First-principles data

Crystal  Symmetry  System  Theory  Remark  Result
ordered Zr₀.₅Hf₀.₅O₂  P4̄m2  biaxially strained by +2% in the (001) plane, cell otherwise fixed  GGA-PBE  -  energy relative to the unstrained cell 14.93 meV/atom; mean in-plane stress, positive in tension 10.49 GPa
InGaO₃  R3c  +1.5% [0001] uniaxial strain  MACE-MPA-0 (machine-learned potential)  -  energy relative to the unstrained cell 1.496 meV/atom; uniaxial stress, positive in tension 2.807 GPa
In₂GaAlO₆  R3  +1% [0001] uniaxial strain  SevenNet-l3i5 (machine-learned potential)  -  energy relative to the unstrained cell 0.673 meV/atom; uniaxial stress, positive in tension 1.958 GPa
Si₅C₃Ge₂  I4̄m2  biaxially strained by +1.6% in the (001) plane, cell otherwise fixed  GGA-PBEsol  doubtful  energy relative to the unstrained cell 6.099 meV/atom
KNbO3  Pm-3m  -1.6% uniaxial strain along [111]  GGA-PBE  -  energy relative to the unstrained cell 2.602 meV/atom; uniaxial stress, positive in tension -3.897 GPa
ordered Ge₀.₂₅Si₀.₇₅O₂  P2/m  +3% [100] uniaxial strain  GGA-PBEsol  -  energy relative to the unstrained cell 6.016 meV/atom; uniaxial stress, positive in tension 8.177 GPa
Sc₂Zn₂CP₂  P6̄m2  ε_biax = -3.6% in the (0001) plane  PET-MAD-S 1.6 (machine-learned potential)  -  energy relative to the unstrained cell 33.01 meV/atom; mean in-plane stress, positive in tension -9.300 GPa
Mo2S3Se  R3m  -2% biaxial strain in the (0001) plane  GFN1-xTB (tight binding)  doubtful: it relaxed to a cell whose proportions differ from the given one's by over 8%  energy relative to the unstrained cell 8.466 meV/atom; mean in-plane stress, positive in tension -3.858 GPa
BeTeO4  I-4  +5.4% shear strain between [100] and [001]  GGA-PBEsol  -  energy relative to the unstrained cell 2.335 meV/atom; shear stress 0.952 GPa
Hf3Se5S  -  sheet, +1.6% biaxial strain in its plane  SevenNet-l3i5+D3(BJ) (machine-learned potential)  -  energy relative to the unstrained cell 4.904 meV/atom; mean in-plane stress, positive in tension 1.198 N/m
Co₂NiCu₂  Imm2  ε_biax = +0.5% in the (010) plane  EAM (force field)  -  energy relative to the unstrained cell 0.297 meV/atom; mean in-plane stress, positive in tension 0.828 GPa
OsCoSb4  P2/m  +2% biaxial strain in the (001) plane  LDA  -  energy relative to the unstrained cell 13.89 meV/atom; mean in-plane stress, positive in tension 5.301 GPa